{"formula": "TiNbAlC(0001) surface", "sg": "P6_3mc", "xc": "r²SCAN", "surface energy γ [J m-2]": 2.27}
{"formula": "Hf3ZrO(0 1 0) surface", "sg": "P-1", "xc": "r²SCAN", "surface energy γ [J m-2]": 2.03}
{"formula": "Sc11Cu4Al9", "sg": "Cmmm", "case": "(021) surface", "xc": "r²SCAN", "surface energy γ [J m-2]": 1.59}
{"formula": "La4Ti5Te3O24(1 0 0) surface", "sg": "P1", "xc": "r²SCAN", "remark": "may be polar", "surface energy γ [J m-2]": 0.93}
{"formula": "AuSb3(10-14) surface", "sg": "R-3m", "xc": "r2SCAN+rVV10", "surface energy γ [J m-2]": 0.53}
{"formula": "GePo2O6", "sg": "P21/c", "case": "(11-1) surface", "xc": "r²SCAN", "surface energy γ [J m-2]": 0.66}
{"formula": "Na2Ga2Ge(0 1 0) surface", "sg": "Cmcm", "xc": "r²SCAN", "surface energy γ [J m-2]": 0.30}
{"formula": "Ni3Pt2B2(1 1 -2) surface", "sg": "C2/m", "case": "ISPIN = 1", "xc": "r²SCAN", "surface energy γ [J m-2]": 1.89}